RPBE//rev-vdW-DF2 run on the reaction Co(iPr-dad)* → Co* + iPr-dad* on Al/Co-terminated CoAl(110), iPr-dad: 1,4-diisopropyl-1,4-diazabutadiene (remark: the program warned about an electronic state; DFT didn't follow the whole path) finished: activation barrier relative to the adsorbed reactant = 0.85 eV
r²SCAN-D4//ωB97X-D3(BJ) run on Br⁻ production by DEA to gas-phase SiOFBr with SiOF as the neutral fragment (remark: not checked against measurements) finished: thermodynamic energy threshold E_thr at 0 K = 0.31 eV
transition-state theory on rev-vdW-DF2//r²SCAN+rVV10 run on chlorinated α-Al₂O₃(0001) (terminal Cl: 5.1 nm⁻², bridging OH: 5.1 nm⁻²), etch step *AlCl + *OH + HF(g) + HF(g) → *AlCl-F + HF(g) + H2O(g) (HF turning OH into H2O, with a second HF as the proton's relay), 1.37 nm² cell (remark: not checked against measurements) finished: log10 k (k in s⁻¹, reaction from the adsorbed state, 25 °C) = -7.6, log10 k (k in s⁻¹, reaction from the adsorbed state, 250 °C) = 0.8, log10 k (k in s⁻¹, reaction from the adsorbed state, 600 °C) = 5.1
DFT (LDA) run on tetragonal ZrO₂:Al,W (P42/nmc, 12.5% Al and 6.25% W relative to all cations), stress-free, one quasi-random Zr26Al4W2O64 cell (remark: not checked against measurements; the tetragonal cell is distorted, and is tetragonal only on average) finished: direction-averaged optical permittivity = 5.39
HSE06 at r²SCAN's lattice run on cubic In₂O₃, P incorporated on the O sublattice, charge +1, C1 symmetry finished: bond length r(P–O) in the defect centre = 1.681 Å
CCSD(T)//PBE0-D3(BJ) run on gas-phase reaction Al(CH3CH(CH2)CH3)2(MeCp) → Al(MeCp) + CH3CH(CH3)CH2CH2CH(CH3)CH3 (remark: not checked against measurements) finished: heat of reaction, ΔH, at 298 K = 28.9 kJ mol⁻¹
r²SCAN+rVV10 run on 6-atom Ru cluster on TiN(111), with a full layer of O in the places of the next N, and H on one O in three, lowest heaped or upright form (remark: an idealized termination) finished: shortest Ru-Ru internuclear distance in the cluster = 2.26 Å, shortest adsorbate–O(surface) distance = 2.03 Å, cluster net charge from Bader analysis = 0.65 e, total Hirshfeld spin moment of the cluster = 3.1 μB, cluster–support adhesion energy, E_adh (gas-phase cluster fixed in the adsorbed geometry as reference, positive for binding) = 3.66 eV
rev-vdW-DF2 run on Ga_S point defect in suspended monolayer GaS (remark: such values missed their lab check) finished: (0/−) charge transition level above the VBM = 1.36 eV, (0/−) charge transition level below the CBM = 1.07 eV, CTL (0/-1) w.r.t. vacuum = -5.09 eV, (−/2−) charge transition level above the VBM = 3.21 eV, (−/2−) charge transition level below the CBM = -0.78 eV, CTL (-1/-2) w.r.t. vacuum = -3.24 eV
DFT (LDA) run on Pca2₁ Hf₀.₅Zr₀.₅O₂ with 12.5% Ce on the cation sites, (111) film at -2% biaxial strain, one quasi-random Hf14Zr14Ce4O64 cell, single domain, axis 1 the long one and 3 along the polarization as counted from fluorite (remark: not checked against measurements) finished: substrate-clamped piezoelectric constant d33,f in the out-of-plane direction = -3.35 pm/V
ωB97M-V/SMD//B3LYP-D4 run on H₃PO₄-induced splitting of Si(OSiH₃)(OH)₂-OSiH₃ (SiO₂ model cluster) at its Si–O bond with H₃O⁺ as co-reactant under aqueous conditions, 3 further explicit waters, etchant at 1 mol/L, its parts already together, associative path (remark: this method missed its lab check) finished: electronic complexation energy (reactant complex minus separated reactants) = -50.1 kJ mol⁻¹, relative electronic energy of TS1 (Si–O bond forming, separated reactants = 0) = -15.8 kJ mol⁻¹, ΔE_el (separated reactants → INT1 adduct) = -22.5 kJ mol⁻¹, E_el(TS2, H transfer) − E_el(separated reactants) = -11.5 kJ mol⁻¹, electronic energy of the second intermediate (adduct) relative to the isolated reactants = -15.0 kJ mol⁻¹, electronic energy change from the separated reactants to transition state 3 (Si-O bond dissociation) = -7.7 kJ mol⁻¹
RPBE//r²SCAN+rVV10 run on amorphous SiO₂ surface bearing 4.1 OH groups per nm², reaction O-H* + O-SiCl3* → (O)2SiCl2* + HCl (later ligand exchange; following O-H* + SiCl4 → O-SiCl3* + HCl; the grafted Si is bonded to one O of the surface), 1.45 nm² cell (remark: not checked against measurements; one patch of a glass that a learned potential made) finished: reaction energy including product desorption = 0.17 eV, energy change of reaction up to the adsorbed products = 0.11 eV, E_des of the gaseous product = 0.06 eV
r²SCAN+rVV10//rev-vdW-DF2 run on Si₂H₆* → SiH₃SiH₂* + H* on Ru(0001) already carrying 5.9 × 10¹⁴ O adatoms/cm², 1.02 nm² cell (remark: the same calculation in rev-vdW-DF2 missed its lab check on clean surfaces' barriers) finished: energy of the activated complex relative to the reactant in the gas phase = -4.56 eV